compound, space group, system, method, result
CrB4, Pnnm, "(001) surface, 5.7 Å film", r2SCAN, surface formation energy 3.27 J/m²
ordered Sn0.3125Ge0.3125Si0.375, P3m1, "indium-on-germanium substitution (site 5 of 5), site fraction 1/15", LDA, calculated gap between the highest occupied and lowest unoccupied levels 0.000 eV